{"formula": "NiW", "case": "film, in (110) orientation,, ~9 Å thick, outermost W replaced by Mn", "xc": "PBEsol", "average nearest-neighbor distance [Å]": 2.521, "geometric thickness (center to center of the outermost atoms) [Å]": 7.358, "distance from a substituted site to the nearest host atom in the film [Å]": 2.597}
{"formula": "hcp silver", "case": "(0001) face, 9.7-Å-thick slab", "xc": "PBE", "average nearest-neighbor distance [Å]": 2.917, "height difference between the highest and lowest nuclei in the film [Å]": 7.128, "separation of the closest pair of atoms [Å]": 2.910}
{"formula": "ZrNbN2", "sg": "P-6m2, No. 187", "case": "(11-20) face, 7.7-Å-thick slab", "xc": "PBE", "average nearest-neighbor distance [Å]": 2.130, "height difference between the highest and lowest nuclei in the film [Å]": 6.163, "separation of the closest pair of atoms [Å]": 2.022}
{"formula": "NbPdSi", "sg": "Pnma, No. 62", "case": "(001) face, 14.8-Å-thick slab", "xc": "PBEsol", "average nearest-neighbor distance [Å]": 2.499, "height difference between the highest and lowest nuclei in the film [Å]": 13.28, "separation of the closest pair of atoms [Å]": 2.406}
{"formula": "SnGe2SSe2", "sg": "P3m1, No. 156", "case": "(11-20) face, 7.9-Å-thick slab", "xc": "PBEsol", "average nearest-neighbor distance [Å]": 2.542, "height difference between the highest and lowest nuclei in the film [Å]": 6.105, "separation of the closest pair of atoms [Å]": 2.450}
{"formula": "InGa2Sb3", "sg": "I-4m2, No. 119", "case": "(100) face, 8.9-Å-thick slab", "xc": "r2SCAN", "average nearest-neighbor distance [Å]": 2.685, "height difference between the highest and lowest nuclei in the film [Å]": 7.319, "separation of the closest pair of atoms [Å]": 2.633}
{"formula": "Ga2BSbAs2", "sg": "P3m1", "case": "(11-20) surface, 9.7 Å film", "xc": "r2SCAN", "average nearest-neighbor distance [Å]": 2.273, "height difference between the highest and lowest nuclei in the film [Å]": 8.495, "separation of the closest pair of atoms [Å]": 2.006}
{"formula": "Ag4BrClI2", "sg": "I4mm, No. 107", "case": "2D slab, 2 layers thick", "xc": "PBE+D3(BJ)", "average nearest-neighbor distance [Å]": 2.741, "geometric thickness (center to center of the outermost atoms) [Å]": 9.503, "average interlayer distance d [Å]": 5.818}
{"formula": "RbO", "sg": "Immm, No. 71", "case": "(100) face, 6.2-Å-thick slab", "xc": "r2SCAN", "average nearest-neighbor distance [Å]": 2.152, "height difference between the highest and lowest nuclei in the film [Å]": 4.038, "separation of the closest pair of atoms [Å]": 1.514}
{"formula": "Sr4SSe3", "sg": "R-3m", "case": "(10-10) surface, 3.8 Å film", "xc": "PBEsol", "average nearest-neighbor distance [Å]": 2.819, "height difference between the highest and lowest nuclei in the film [Å]": 8.317, "separation of the closest pair of atoms [Å]": 2.757}
{"formula": "anti-rutile dititanium nitride", "case": "(001) face, 4.5-Å-thick slab", "xc": "PBEsol", "average nearest-neighbor distance [Å]": 1.952, "height difference between the highest and lowest nuclei in the film [Å]": 3.048, "separation of the closest pair of atoms [Å]": 1.902}
{"formula": "Al2Cd", "sg": "I4/mmm", "case": "(100) surface, 6.1 Å film", "xc": "PBE", "average nearest-neighbor distance [Å]": 2.854, "height difference between the highest and lowest nuclei in the film [Å]": 4.478, "separation of the closest pair of atoms [Å]": 2.782}